Calculated properties

When the reaction O-SiH3* + iPrOH → O-SiH2(OiPr)* + H2 (co-reactant's ligand exchange; following O-H* + SiH3(NiPr2) → O-SiH3* + HNiPr2; the grafted Si is bonded to one O of the surface) on α-cristobalite SiO2(101) with 4.9 single silanols per nm² (1.63 nm² cell) is calculated with transition-state theory on r2SCAN+rVV10 (remark: this method missed its lab check on barriers; a higher saddle may lie on the way), the base-10 logarithm of the forward reaction rate (s⁻¹ per vacant site) for the gaseous reactant at 1 Torr and 100 °C is -5.0, the base-10 logarithm of the forward reaction rate (s⁻¹ per vacant site) for the gaseous reactant at 1 Torr and 200 °C is -4.1, the base-10 logarithm of the forward reaction rate (s⁻¹ per vacant site) for the gaseous reactant at 1 Torr and 300 °C is -3.5, the base-10 logarithm of the forward reaction rate (s⁻¹ per vacant site) for the gaseous reactant at 1 Torr and 400 °C is -3.1, the log_10 k(100 °C) for barrier crossing by the adsorbed reactant (k in s⁻¹) is -4.3 and the log_10 k(200 °C) for barrier crossing by the adsorbed reactant (k in s⁻¹) is -1.0.

We ran r2SCAN with semicore states on an O atom (bonded to 1 Ga and 2 Zn at 1.86 to 1.92 Å) in amorphous In-Ga-Zn oxide (In:Ga:Zn = 2:1:3) (defect-free, quenched sample 3) (remark: such values missed their lab check; a learned potential made the glass) and found that its ¹⁷O QCC (C_Q) is 4.27 MHz.

We ran r2SCAN+rVV10 on a loss peak (mostly the antisymmetric deformation of CH3 bonded to Ge) in the infrared difference spectrum (after less before, reacting groups only, field normal to the surface, 20 cm-1 line width) of the step CH3* + H* → CH4(g) (at two bonded surface atoms (Ge-CH3 and Ge-H)) on otherwise H-covered Si(110) (1.3 nm² cell) (remark: not checked against measurements; the product may have lower forms) and found that its I_IR lost per cell (one line of equal height) is 3.2 km/mol.

When a Zn atom (bonded to 4 O; to 3 O without the defect; 3.78 Å from the defect) at an O vacancy with one H 2.5 Å away (charge -1; as H on metal; the missing O was bonded to 1 Ga and 3 Zn; the metals nearest to the vacant site are Ga at 1.6 Å, Zn at 1.6 Å, Zn at 1.7 Å, Zn at 2.5 Å and Ga at 3.2 Å) in Ga-Zn-O in the amorphous phase (Ga:Zn at. ratio 1:5) is calculated with r²SCAN (remark: such values missed their lab check; a learned potential made the glass; metals trap two of the electrons, and in HSE06 such forms are almost never as stable as charge +1), the ⁶⁷Zn quadrupole coupling C_Q (eQV_zz/h) is 41.4 MHz and the quadrupolar asymmetry is 0.21.

When the reaction Si-Si + H2 → Si-H + H-Si of one molecule with one Si-Si bond in hydrogenated silicon-rich silicon nitride (SRN, a-SiN:H, H atomic fraction 13%) represented by Si52N56H16 (Si–Si bond of 2.37 Å selected to give a low product energy, with 3 N and 1 Si around the attacked Si and 3 N plus 1 Si on the leaving Si, at angles of 98°, 98° and 117° to the bond) is calculated with PBE0-D3(BJ) on r2SCAN+rVV10 geometries (remark: the glass is a bond-switching model; the highest of 2 saddles), the calculated E_LUMO − E_HOMO at Γ for the TS cell is 3.97 eV.

We ran r2SCAN+rVV10 on the reaction Si-O + H2S → Si-SH + H-O of one molecule with one Si-O bond in amorphous carbon-doped silicon oxide (SiCOH) with a methyl/Si molar ratio of one third (represented by Si30C10O55H30) (scissile bond 1.63 Å, one site picked for low product energy, Si reaction center bound to 3 O and 1 C, departing O bound to 2 Si at 151° from the scissile bond) (remark: not checked against measurements; the glass is a bond-switching model) and found that its energy of the molecular precursor state relative to the gas-phase molecule plus the empty glass is 0.03 eV.

We ran ωB97X-D3(BJ) on the reactant complex of the gas-phase abstraction Ni(Me-amd)2 + H → Ni(CH3NC(CH3)NCH2)(Me-amd) + H2 (doublet; Me-amd: N,N'-dimethylacetamidinate) and found that its relative entropy at 298 K and 1 bar (vs. separated reactants) is -90.2 J/(mol K), its length of the extra nickel-hydrogen bond connecting the two reaction partners is 1.44 Å, its Ni–H Mayer BO (additional inter-reactant bond) is 0.91, its Hirshfeld fragment charge (first reactant) is 0.05 e and its total spin population on the atoms of the first reactant is 1.05.

We ran HSE06 on a Hg_Ga center in monoclinic gallium(III) oxide (charge 0, spin 1/2, on the Ga site with 6 O at a mean 2.00 Å, about C1 symmetry, nucleus: O with 3 Ga at 1.87 to 2.10 Å and 1 Hg at 2.23 Å, 2.23 Å from the atom with the most spin) and found that its ¹⁷O principal hyperfine coupling constant (smallest in magnitude) is -16.1 MHz, its principal component of A(¹⁷O) with the second-largest magnitude is -16.2 MHz, its ¹⁷O A-tensor eigenvalue of largest magnitude is -89.3 MHz and its core-polarisation term of the isotropic ¹⁷O HFCC is 20.7 MHz.

We ran r2SCAN-D4//ωB97X-D3(BJ) on the gas-phase reaction Si(CH3)3(NHSi(CH3)3) + Si(NH2)(OSiH3)3 → Si(CH3)3(NH2) + Si(CH3)3(NHSi(OSiH3)3) (second reactant: a molecular model of an amino group on oxide; surface modeled: silicon oxynitride) (remark: not checked against measurements) and found that its enthalpy of reaction at 298 K is -6.2 kJ/mol.

When the reaction CH3CH2OH* → CH3CHOH* + H* on Ir(111) precovered with 7.8 CO per nm² (1.03 nm² cell) is calculated with r2SCAN+rVV10//rev-vdW-DF2 (remark: not checked against measurements; the layer rearranges into a higher form than its reference, and a lower one may exist), the reaction energy at infinite separation of the adsorbed species is 0.02 eV.

When the gas-phase protolysis V(N(CH3)2)4 + N2H4 → V(N(CH3)2)3(NH2NH) + HN(CH3)2 is calculated with ωB97X-D3(BJ), the doublet TS entropy relative to isolated reactants (T = 298 K, p = 1 bar) is -179.6 J/(mol K) and the zero-point energy of the doublet transition state relative to the separated reactants is -0.8 kJ/mol.

When the surface reaction HCHO_ads → CH2_ads + O_ads on Ru(0001) with 5.9 × 10¹⁴ cm⁻² of preadsorbed C2H5 (supercell area of 1.02 nm²) is calculated with optB88-vdW//rev-vdW-DF2 (remark: the same calculation in rev-vdW-DF2 missed its lab check on clean surfaces' barriers; any barrier to entering the layer is left out), the transition-state energy relative to the gas-phase reactant is 0.04 eV.

We ran ωB97M-V/SMD//B3LYP-D4 with no outer waters and a literature proton hydration energy on the equilibrium [Ce(C10H12N2O8)(H2O)2]⁻ ⇌ [Ce(C10H12N2O8)(OH)]²⁻ + H2O + H⁺ in aqueous solution (ligand, in any protonation state: ethylenediaminetetraacetate) (remark: this method missed its lab check; the method's mean absolute error on like measurements is 4.1 log units) and found that its pKa value at 25 °C is 12.1 and its standard-state reaction Gibbs free energy (25 °C) is 69.3 kJ/mol.

We ran r2SCAN+rVV10 on a free-standing (-101) film of 8 cation layers cut from monoclinic (P21/c) ZrO2 (with 5 H2O taken up on each face per 35 Å² cell) (remark: not checked against measurements; some molecules are loosely bound and turn easily; sensitive to the arrangement of H) and found that its shift in bulk-based ionization potential from the bare-slab value (averaged over both surfaces) is -0.58 eV.

We ran r2SCAN with semicore states on an In atom (bonded to 5 O at 2.08 to 2.27 Å) in In-Ga-O in the amorphous phase (In:Ga at. ratio 2:1) (quenched structure 3, no defects) (remark: such values missed their lab check, which had only other elements; a learned potential made the glass) and found that its quadrupole coupling constant C_Q of ¹¹⁵In is 377 MHz.

We ran optB86b-vdW on a 6-layer MoSe2 nanosheet in an AbA-BcB-CaC-AbA-BcB-CaC arrangement (stacking notation starts at the bottom, capitals mark anions) (remark: not checked against measurements; sensitive to the choice of valence shells) and found that its interlayer binding energy per interface is 24.98 meV/Å^2.